Computed values

Crystal	System	Theory	Remark	Result
indium gallium oxide (amorphous, 1 In per 5 Ga)	O atom (bonded to 1 In and 2 Ga at 1.83 to 2.10 Å), sample 4, generated by quenching, no defect introduced	LAK on r²SCAN geometries	such values missed their lab check; a learned potential made the glass	electric quadrupole coupling constant C_Q of the O-17 nucleus 5.32 MHz
indium zinc oxide (amorphous, 5 In per 1 Zn)	O atom (of a hydroxyl; neighbours In at 2.18 Å (which has 4 O), In at 2.32 Å (6 O), In at 2.32 Å (6 O); H at 0.979 Å; 0.98 Å from the defect) at interstitial H (charge -1; as a hydroxyl; nearest metals In at 2.4 Å, In at 2.7 Å, In at 2.8 Å, In at 2.8 Å and Zn at 3.2 Å)	r²SCAN	such values missed their lab check; a learned potential made the glass; it may ionize in a larger cell; metals trap two of the electrons, and in HSE06 such forms are almost never as stable as charge +1; includes a lasting rearrangement of the glass	electric quadrupole coupling constant C_Q of the O-17 nucleus -5.67 MHz; quadrupolar asymmetry parameter ηQ 0.29
amorphous 1:1:4 indium-gallium-zinc oxide	O atom (bonded to 2 In and 2 Zn; 2.48 Å from the defect) at an O vacancy holding one H (charge +1; as H on metal; the missing O was bonded to 2 In and 2 Zn; nearest metals In at 1.9 Å, Zn at 2.0 Å, Zn at 2.2 Å, In at 3.0 Å and Ga at 3.0 Å)	LAK on r²SCAN geometries	such values missed their lab check; a learned potential made the glass	electric quadrupole coupling constant C_Q of the O-17 nucleus -2.49 MHz
indium zinc oxide (amorphous, 1 In per 2 Zn)	O atom (bonded to 3 Zn; 2.63 Å from the defect) at an O vacancy (charge 0; the missing O was bonded to 3 Zn; nearest metals Zn at 1.5 Å, Zn at 1.7 Å, Zn at 1.7 Å, Zn at 2.9 Å and Zn at 3.2 Å)	r²SCAN	such values missed their lab check; a learned potential made the glass	electric quadrupole coupling constant C_Q of the O-17 nucleus 4.78 MHz; quadrupolar asymmetry parameter ηQ 0.22
amorphous 2:1:3 indium-gallium-zinc oxide	O atom (bonded to 4 In at 2.11 to 2.47 Å), sample 6, generated by quenching, no defect introduced	r²SCAN with semicore states	such values missed their lab check; a learned potential made the glass; the sign means little, as η is near 1	electric quadrupole coupling constant C_Q of the O-17 nucleus 1.55 MHz
amorphous Ga-Zn oxide (Ga:Zn = 1:5)	O atom (bonded to 1 Ga and 3 Zn; to 3 Zn without the defect; 3.88 Å from the defect) at interstitial H (charge -1; as a hydroxyl; nearest metals Zn at 2.3 Å, Zn at 2.4 Å, Zn at 2.5 Å, Ga at 2.5 Å and Zn at 2.7 Å)	LAK on r²SCAN geometries	such values missed their lab check; a learned potential made the glass; metals trap two of the electrons, and in HSE06 such forms are almost never as stable as charge +1; includes a lasting rearrangement of the glass	electric quadrupole coupling constant C_Q of the O-17 nucleus -1.91 MHz
amorphous 2:3:1 indium-gallium-zinc oxide	O atom (bonded to 2 In and 1 Ga; 3.48 Å from the defect) at an O vacancy (charge 0; the missing O was bonded to 2 In and 1 Ga; nearest metals Ga at 1.5 Å, In at 1.7 Å, In at 2.5 Å, Ga at 2.8 Å and Zn at 3.1 Å)	r²SCAN	such values missed their lab check; a learned potential made the glass	electric quadrupole coupling constant C_Q of the O-17 nucleus 4.01 MHz; quadrupolar asymmetry parameter ηQ 0.50
indium gallium oxide (amorphous, 1 In per 1 Ga)	O atom (bonded to 1 In and 2 Ga; 3.32 Å from the defect) at an O vacancy (charge +2; the missing O was bonded to 2 In and 1 Ga; nearest metals In at 1.9 Å, In at 2.3 Å, Ga at 2.6 Å, Ga at 3.1 Å and In at 3.2 Å)	HSE06 on r²SCAN geometries	such values missed their lab check; a learned potential made the glass	electric quadrupole coupling constant C_Q of the O-17 nucleus 6.12 MHz
indium gallium oxide (amorphous, 2 In per 1 Ga)	O atom (bonded to 3 In and 1 Ga at 1.97 to 2.23 Å), sample 8, generated by quenching, no defect introduced	LAK on r²SCAN geometries	such values missed their lab check; a learned potential made the glass	electric quadrupole coupling constant C_Q of the O-17 nucleus 1.54 MHz
non-crystalline InGaZnO₄	O atom (bonded to 1 In, 2 Ga and 1 Zn; 2.40 Å from the defect) at an O vacancy holding one H (charge -1; as H on metal; the missing O was bonded to 2 Ga and 1 Zn; nearest metals Ga at 1.4 Å, Zn at 1.9 Å, Ga at 2.3 Å, Ga at 3.0 Å and Zn at 3.4 Å)	r²SCAN	such values missed their lab check; a learned potential made the glass; it may ionize in a larger cell; metals trap two of the electrons, and in HSE06 such forms are almost never as stable as charge +1; the sign means little, as η is near 1	electric quadrupole coupling constant C_Q of the O-17 nucleus 2.62 MHz; quadrupolar asymmetry parameter ηQ 0.96
amorphous 1:4:1 indium-gallium-zinc oxide	O atom (bonded to 1 In, 1 Ga and 2 Zn at 1.82 to 2.24 Å), sample 6, generated by quenching, no defect introduced	LAK on r²SCAN geometries	such values missed their lab check; a learned potential made the glass	electric quadrupole coupling constant C_Q of the O-17 nucleus -1.89 MHz
gallium zinc oxide (amorphous, 2 Ga per 1 Zn)	O atom (bonded to 3 Ga at 1.84 to 1.93 Å) (the lower in coupling of 2 such), sample 5, generated by quenching, no defect introduced	LAK on r²SCAN geometries	such values missed their lab check; a learned potential made the glass	electric quadrupole coupling constant C_Q of the O-17 nucleus 5.01 MHz
amorphous 3:2:1 indium-gallium-zinc oxide	O atom (bonded to 3 In and 1 Ga; 2.72 Å from the defect) at interstitial H (charge -1; as a hydroxyl; nearest metals Ga at 2.3 Å, Ga at 2.5 Å, In at 2.6 Å, In at 3.1 Å and In at 3.2 Å)	HSE06 on r²SCAN geometries	such values missed their lab check; a learned potential made the glass; metals trap two of the electrons, and in HSE06 such forms are almost never as stable as charge +1; includes a lasting rearrangement of the glass	electric quadrupole coupling constant C_Q of the O-17 nucleus 2.61 MHz
indium zinc oxide (amorphous, 1 In per 3 Zn)	O atom (bonded to 1 In and 2 Zn; 3.08 Å from the defect) at an O vacancy holding two H (charge 0; as two H on metals; the missing O was bonded to 4 Zn; nearest metals Zn at 1.7 Å, Zn at 2.0 Å, Zn at 2.5 Å, Zn at 3.1 Å and Zn at 3.4 Å)	r²SCAN	such values missed their lab check; a learned potential made the glass; includes a lasting rearrangement of the glass	electric quadrupole coupling constant C_Q of the O-17 nucleus 5.48 MHz; quadrupolar asymmetry parameter ηQ 0.28
amorphous In-Ga-Zn oxide (In:Ga:Zn = 2:1:2)	O atom (bonded to 2 In and 1 Zn; 2.92 Å from the defect) at interstitial H (charge -1; as a hydroxyl; nearest metals Zn at 2.4 Å, In at 2.5 Å, Zn at 2.6 Å, Zn at 3.0 Å and In at 3.0 Å)	HSE06 on r²SCAN geometries	such values missed their lab check; a learned potential made the glass; it may ionize in a larger cell; metals trap two of the electrons, and in HSE06 such forms are almost never as stable as charge +1; includes a lasting rearrangement of the glass	electric quadrupole coupling constant C_Q of the O-17 nucleus -3.06 MHz
amorphous 2:1:1 indium-gallium-zinc oxide	O atom (bonded to 3 In and 1 Ga; 2.93 Å from the defect) at interstitial H (charge -1; as H on metal; nearest metals In at 1.8 Å, In at 2.1 Å, In at 2.8 Å, Ga at 3.1 Å and In at 3.2 Å)	LAK on r²SCAN geometries	such values missed their lab check; a learned potential made the glass; usually not the lowest form at this charge	electric quadrupole coupling constant C_Q of the O-17 nucleus -1.93 MHz
amorphous 5:1:6 indium-gallium-zinc oxide	O atom (bonded to 2 In and 1 Zn at 1.90 to 2.17 Å), sample 5, generated by quenching, no defect introduced	LAK on r²SCAN geometries	such values missed their lab check; a learned potential made the glass	electric quadrupole coupling constant C_Q of the O-17 nucleus 5.34 MHz
amorphous Ga-Zn oxide (Ga:Zn = 5:1)	O atom (bonded to 1 Ga and 2 Zn at 1.85 to 1.97 Å), defect-free, quenched sample 6	r²SCAN with semicore states	such values missed their lab check; a learned potential made the glass; the sign means little, as η is near 1	electric quadrupole coupling constant C_Q of the O-17 nucleus 4.36 MHz
amorphous In2O3	O atom (bonded to 3 In; 3.49 Å from the defect) at interstitial H (charge -1; as a hydroxyl; nearest metals In at 2.7 Å, In at 2.8 Å, In at 2.9 Å, In at 3.2 Å and In at 3.7 Å)	LAK on r²SCAN geometries	such values missed their lab check; a learned potential made the glass; metals trap two of the electrons, and in HSE06 such forms are almost never as stable as charge +1	electric quadrupole coupling constant C_Q of the O-17 nucleus 4.50 MHz
amorphous 1:2:1 indium-gallium-zinc oxide	O atom (bonded to 1 Ga and 2 Zn; 3.32 Å from the defect) at an O vacancy holding two H (charge 0; as two H on metals; the missing O was bonded to 2 Ga and 1 Zn; nearest metals Zn at 1.7 Å, Ga at 1.9 Å, Ga at 2.1 Å, Ga at 3.1 Å and Zn at 3.3 Å)	r²SCAN	such values missed their lab check; a learned potential made the glass	electric quadrupole coupling constant C_Q of the O-17 nucleus 4.97 MHz; quadrupolar asymmetry parameter ηQ 0.45
amorphous In-Ga-Zn oxide (In:Ga:Zn = 3:1:1)	O atom (bonded to 3 In and 1 Ga at 1.84 to 2.49 Å), defect-free, quenched sample 5	LAK on r²SCAN geometries	such values missed their lab check; a learned potential made the glass; the sign means little, as η is near 1	electric quadrupole coupling constant C_Q of the O-17 nucleus 3.36 MHz
non-crystalline Ga₂O₃	O atom (bonded to 3 Ga; 3.52 Å from the defect) at interstitial H (charge -1; as a hydroxyl; nearest metals Ga at 2.4 Å, Ga at 2.5 Å, Ga at 2.8 Å, Ga at 3.0 Å and Ga at 3.0 Å)	r²SCAN	such values missed their lab check; a learned potential made the glass; metals trap two of the electrons; includes a lasting rearrangement of the glass; the sign means little, as η is near 1	electric quadrupole coupling constant C_Q of the O-17 nucleus 4.83 MHz; quadrupolar asymmetry parameter ηQ 0.99
gallium zinc oxide (amorphous, 1 Ga per 2 Zn)	O atom (bonded to 1 Ga and 2 Zn; 3.89 Å from the defect) at interstitial H (charge -1; as a hydroxyl; nearest metals Zn at 2.5 Å, Ga at 2.5 Å, Zn at 2.6 Å, Ga at 2.7 Å and Zn at 2.8 Å)	LAK on r²SCAN geometries	such values missed their lab check; a learned potential made the glass; it may ionize in a larger cell; metals trap two of the electrons, and in HSE06 such forms are almost never as stable as charge +1	electric quadrupole coupling constant C_Q of the O-17 nucleus 5.24 MHz
gallium zinc oxide (amorphous, 1 Ga per 1 Zn)	O atom (bonded to 3 Ga at 1.89 to 1.91 Å), sample 5, generated by quenching, no defect introduced	r²SCAN with semicore states	such values missed their lab check; a learned potential made the glass	electric quadrupole coupling constant C_Q of the O-17 nucleus 5.18 MHz